Calculated properties

Within hybrid DFT (HSE06), a Nb–vacancy defect pair (Nb_{Hf}–V_{O}) in m-HfO₂ (charge -1, spin 1, on the O site with 4 Hf at a mean 2.20 Å, about C1 symmetry, nucleus: Hf with 6 O at 2.00 to 2.27 Å, 3.28 Å from the atom with the most spin) (remark: hardly checked against measurements for such a metal; the isotropic part lacks core polarization) is found to have a ¹⁷⁷Hf A-tensor eigenvalue of smallest magnitude of -10.5 MHz, a hafnium-177 hyperfine interaction tensor eigenvalue with the middle absolute value of -10.8 MHz and a ¹⁷⁷Hf A-tensor eigenvalue of largest magnitude of -13.4 MHz.